1. AuCa₃ (space group Pnma, orthorhombic), (100) slab, film 7.8 angstroms in thickness: DFT (PBE) work function φ 1.34 eV
2. CuTe, sheet: rSCAN work function φ 4.73 eV
3. Mo₂CrVN₄ (space group P3̄m1, trigonal), (112̄0) slab, film 4.2 angstroms in thickness: revPBE (remark: doubtful) work function φ 3.61 eV
4. PbSiGe₂ (space group Cm, monoclinic), (010) slab, film 6.3 angstroms in thickness: r2SCAN meta-GGA work function φ 4.29 eV
5. FeSi-type GaPt, (001) slab, film 7.5 angstroms in thickness: DFT (PBEsol) work function φ 4.74 eV
6. NbP (space group I41md), (110) surface, 5.9 Å film: r2SCAN meta-GGA work function φ 3.83 eV
7. MoHfN₂ (space group P6̄m2, hexagonal), (112̄0) slab, film 9.0 angstroms in thickness: DFT (PBE) work function φ 3.91 eV
8. CrZrN2 (space group P4/mmm), (110) surface, 8.8 Å film: DFT (PBE) work function φ 2.82 eV
9. CoFe₄ (space group C2/m, monoclinic), (100) slab, film 3.5 angstroms in thickness: r2SCAN meta-GGA (remark: doubtful) work function φ 4.65 eV
10. SnCuO2 (space group P4mm), sheet, 2 layers: vdW-DF-cx (remark: doubtful) work function φ 5.29 eV
11. AgAl4 (space group R-3m), (10-11) surface, 10.0 Å film: DFT (PBEsol) work function φ 4.26 eV
12. ordered PbS₀.₅Se₀.₅ (space group R3̄m, rhombohedral), (112̄0) slab, film 6.4 angstroms in thickness: DFT (PBE) work function φ 4.36 eV